First-principles data

Compound  Space group  System  Functional  Remark  Result
bare W(110)  -  C atom (in C6H6N; bonded to H and 2 C, and to W of the surface; C-C 1.43 to 1.46 Å, C-surface W 2.49 Å) of the adsorbed product of the step aniline → NHPh* + H* (aniline dissociates at a bond to H), coverage 0.88 per nm²  PBEsol ΔSCF on r²SCAN+rVV10 geometries  not checked against measurements; the product may have lower forms  core-level C 1s binding-energy shift (relative to C bonded to H and 2 C in gaseous aniline, C-C 1.39 to 1.40 Å, after adding the adsorbate-free surface's work function) -0.44 eV
baddeleyite-type hafnia  -  Sc_Hf–Cuᵢ complex, charge-state-specific ground-state geometry  HSE06  not checked against measurements  variation in defect formation energy with Fermi level at the top of the valence band, charge state +2, isotropic volume change of -1.5% 106 meV; variation in defect formation energy with Fermi level at the top of the valence band, charge state +2, isotropic volume change of +1.5% -132 meV; E_form(ε_biax = -2%) − E_form(ε_biax = 0), (001) plane, q = +2, E_F = E_V 171 meV; E_form(ε_biax = +2%) − E_form(ε_biax = 0), (001) plane, q = +2, E_F = E_V -254 meV; strain-induced shift in formation energy for charge state q = +2 with E_F at the valence band maximum, uniaxial stress along [100], ε = -1% 48 meV; strain-induced shift in formation energy for charge state q = +2 with E_F at the valence band maximum, uniaxial stress along [100], ε = +1% -54 meV
alpha-quartz germania  P3₁21  diffusion of interstitial F, path: the lowest for long-range travel along one line, charge +1  HSE06  a rival form or path lies close; not checked against measurements  lowest principal value of the elastic dipole difference, saddle point minus orientation-averaged ground state (positive = expansive) -1.7 eV; ΔP_2 (ΔP_1 ≤ ΔP_2 ≤ ΔP_3), principal values of the saddle-point elastic dipole minus the orientation-averaged ground-state dipole, positive = expansive -0.9 eV; largest eigenvalue of ΔP_ij = P_ij(saddle) − ⟨P_ij(ground state)⟩ averaged over orientations (positive for lattice expansion) 4.3 eV
4H-silicon carbide  -  Sc_Si–V_Si complex, hexagonal and quasi-cubic Si sites, net spin 2 μB at charge -1 and 3 μB at charge -2, metastable configuration at charge -1  DD-r²SCAN  the same atoms are lower as another defect; may be a broken-symmetry spin state; the spin is unsure; the pair isn't bound at some charges; such values missed their lab check  luminescence band width at 0 K for capture of an electron by the defect with charge -1 0.33 eV; emission FWHM at 0 K for hole capture in charge state -2 0.33 eV
gas-phase dissociative ionization e⁻ + NbF5(NHMe2) → NbF4(NHMe2) + F⁺ + 2 e⁻  -  -  B2GP-PLYP-D3(BJ)//ωB97X-D3(BJ)  not checked against measurements  thermochemical threshold E_th(0 K) 22.83 eV
(100)-oriented orthorhombic Hf₀.₅Zr₀.₅O₂ on amorphous SiO₂  -  O atom (bonded to 1 Si at 1.63 Å, 1 Hf at 2.08 Å and 1 Zr at 2.34 Å; 3.2 Å from the defect's centre; at the interface) at an O vacancy with added F (charge 0; spin moment 1 μB; 0.7 Å into the orthorhombic Hf0.5Zr0.5O2 from the interface) in a stack  HSE06 ΔSCF  atoms' shifts narrowly missed their lab check; one small model of the interface; the alloy is an ordered stand-in; the mean of any spin-split line  chemical shift of the O 1s line relative to its mean in defect-free orthorhombic Hf₀.₅Zr₀.₅O₂ 0.28 eV
ruthenium metal  P6₃/mmc  Mn_Ru-O_i pair, cell with 96 lattice sites, defect–defect distance 2.81 Å, 3 bridging host atoms, O 4-fold coordinated to Ru  r²SCAN  not checked against measurements; the functionals find different magnetic states; may not be converged with the k-mesh  binding energy (positive for attraction) -0.003 eV
Sc3OsC4  Immm  -  LAK  not checked against measurements; the lattice has imaginary phonons at 295 K in one or more functionals  G/A (ballistic) across (001) 0.156 ×10¹⁵ S/m²; G/A (ballistic) across (100) 0.293 ×10¹⁵ S/m²; G/A (ballistic) across (010) 0.652 ×10¹⁵ S/m²; G/A (ballistic) across (110) 0.454 ×10¹⁵ S/m²; G/A (ballistic) across (101) 0.287 ×10¹⁵ S/m²; G/A (ballistic) across (011) 0.617 ×10¹⁵ S/m²
Pb-doped InGaZnO₄ (R3m, 25% of Zn sites substituted, 3.1×10²¹ cm⁻³)  -  Ga and Zn on separate crystal planes, periodically arranged neutral dopants, cell fixed to the undoped r2SCAN one, site point group m, spin-orbit interaction omitted  HSE06 on r²SCAN geometries  not checked against measurements; the host is distorted throughout the cell  average energy of the Pb p-derived conduction-band level, referenced to the valence band maximum 6.94 eV; bottom of the Pb p level in the conduction band (above the valence band edge) 6.72 eV; highest energy of the Pb p-derived level in the conduction band, above the VBM 7.02 eV; Pb p-level occupancy in the conduction band 0.0 %; share on Pb of the Pb p level in the conduction band 35 %
clean Ge(100)-p(2×2) with buckled dimers  -  C atom (in C2H6N; bonded to 3 H and N; one of 2 alike) of the adsorbed product of the step Ta(NMe2)5 → Ta(NMe2)4* + NMe2*, surface coverage 0.78 nm⁻²  HSE06 ΔSCF on r²SCAN+rVV10 geometries  its lab check passed, but had no case like this; the product may have lower forms  binding energy E_b of the carbon 1s level with respect to the vacuum level of the surface without adsorbates (calibrated to one measured line) 290.33 eV
Al diffusion along the Σ19 (116)[1-10] symmetric tilt grain boundary in bcc Mo  -  -  RPBE  the same calculation in r2SCAN missed its lab check; may depend on the cell's width; a lower path may exist  E_a along [331̄], with any defect formation energy included 3.18 eV; change in diffusion activation energy from bulk to boundary (direction of lowest activation energy) -2.59 eV; segregation-corrected activation energy difference, Q_gb + E_seg − Q_bulk (easiest direction) -3.17 eV
antiparallel bilayer of CdCl2 on GaSe with its upper layer shifted 5/12 of the cell's long diagonal from AbbA AcB stacking  -  labels start at the bottom plane, anions in upper case, common lattice imposed by strain, AbbA BaC falls at 1/3  r²SCAN+rVV10  not checked against measurements  E − E(AbbA BaC) 7.60 meV per unit cell; distance from the top atomic plane of the lower layer to the bottom atomic plane of the upper layer 3.234 Å; electrostatic potential jump from the vacuum below to the vacuum above 42.0 mV